DFT results

| compound | case | method | remark | result |
|---|---|---|---|---|
| amorphous HfO2 with 6.7 OH per 100 Å² of surface | (cyclopentadienyl)trimethoxohafnium adsorbed on a full inhibitor layer of (dimethylamino)trimethylsilane (bound by SiMe3(NMe2) + H* → SiC3H9* + C2H7N; 2.5 per nm²), less one molecule per cell,, surface cell area 1.19 nm² | transition-state theory on ωB97M-V//r2SCAN+rVV10 | not checked against measurements; one patch of a glass that a learned potential made; with estimated vibrations | Arrhenius activation energy of molecular desorption (250 °C) 1.73 eV; log10 of the rate constant of molecular desorption in s⁻¹ (150 °C) 2.7; log10 of the rate constant of molecular desorption in s⁻¹ (250 °C) 6.6; log10 of the rate constant of molecular desorption in s⁻¹ (350 °C) 9.3 |
| Ru (0001), bare | reaction Ru(tmm)(CO)3 → C7H5O3Ru* + H* (by C-H scission; Ru(tmm)(CO)3 = tricarbonyl(trimethylenemethane)ruthenium) at a full inhibitor layer of p-toluidine (bound by toluidine → C7H8N* + ½ H2; 1.9 per nm²), in-plane cell area 1.57 nm², pressure of the gas 10 Pa | transition-state theory on optB88-vdW//r2SCAN+rVV10 | not checked against measurements; the inhibitors move aside, over an unknown barrier; with estimated vibrations | Arrhenius activation energy of the reaction from the adsorbed state (250 °C) 1.45 eV; log10 of the rate constant of the reaction from the adsorbed state in s⁻¹ (250 °C) -1.5; log10 of the reaction probability per collision (250 °C) -14.1 |
| amorphous SiO2 with 4.1 OH per 100 Å² of surface | reaction O-[C3H9Si]* + SiH2I2 → O-SiH2I* + [C3H9Si]I at a full inhibitor layer of (dimethylamino)trimethylsilane (bound by SiMe3(NMe2) + H* → SiC3H9* + C2H7N; 2.8 per nm²), in-plane cell area 1.45 nm², pressure of the gas 10 Pa | transition-state theory on ωB97M-V//r2SCAN+rVV10 | not checked against measurements; one patch of a glass that a learned potential made; the slab has a lower form; with estimated vibrations | log10 of the net rate per site in s⁻¹, ignoring competing reactions (250 °C) -18.6; log10 of the net rate per site in s⁻¹, ignoring competing reactions (400 °C) -14.7; log10 of the net rate per site in s⁻¹, ignoring competing reactions (550 °C) -12.2 |
| W (110), bare | isopropoxodimethylaluminium adsorbed on a full inhibitor layer of butanethiol (bound by BuSH → C4H9S* + ½ H2; 6.1 per nm²), surface cell area 1.48 nm² | transition-state theory on optB88-vdW//r2SCAN+rVV10 | not checked against measurements; with estimated vibrations | log10 of the rate constant of molecular desorption in s⁻¹ (150 °C) 12.8 |